First-principles data

- Ta diffusion along the Σ5 (210)[001] symmetric tilt grain boundary in bcc Mo: DFT (PBEsol) (remark: the same calculation in r2SCAN missed its lab check; may depend on the cell's width) Em of the substitutional Ta–Mo vacancy pair along [001] 2.14 eV, Em of the substitutional Ta–Mo vacancy pair along [1-20] 3.29 eV, Em(Ta_i) along [1-20], interstitial or interstitialcy 2.49 eV